formula & system & method & remark & result \\
\hline
amorphous In-Ga-Zn-O (In:Ga:Zn = 1:4:1) & O atom (of a hydroxyl; neighbours Ga at 1.97 Å (which has 5 O), In at 2.15 Å (6 O), Zn at 2.21 Å (5 O); H at 0.997 Å; 1.0 Å from the defect) at interstitial H (charge +1; as a hydroxyl; nearest metals Zn at 2.5 Å, Ga at 2.6 Å, In at 2.6 Å, Ga at 2.8 Å and Ga at 2.8 Å), convolved with a 1 eV broadening function, energies calibrated on the observed peak of ZnO & r²SCAN with a full core hole & not checked against measurements; a learned potential made the glass; includes a lasting rearrangement of the glass & cross section at the 1st of 2 maxima in the O K-edge NEXAFS spectrum 1.71 Mb; cross section at the 2nd of 2 maxima in the O K-edge NEXAFS 0.33 Mb \\
reaction ReI$_5$(g) + e⁻ → ReI$_4$⁺(g) + I(g) + 2e⁻ & - & CCSD(T)//ωB97X-D3(BJ) & not checked against measurements & E$_{th}$ (thermochemical, 0 K) 8.68 eV \\
otherwise clean Si(001)-2×1 with a top layer of Ge & reaction SnH2* → SnH* + H* (decomposition of an adsorbed fragment; the group's H moves to a surface Ge atom that is bonded to its site) bridging neighbouring atoms of two dimers in one row (Ge and Ge), A$_{cell}$ = 2.36 nm² & HSE06-D3(BJ)//r²SCAN+rVV10 & r2SCAN+rVV10 missed its lab check on barriers; the reference surface relaxed to a lower form & activation energy 0.60 eV; E$_a$ (reverse) 0.87 eV \\
Zn2SnO4 (P4122) with Sb on 25% of the Sn sites (3.1×10²¹ cm⁻³) & periodic array of neutral dopants, at the undoped r2SCAN lattice, no spin-orbit coupling & TASK on r²SCAN geometries & not checked against measurements & electron Fermi energy referenced to the conduction band edge 1.611 eV \\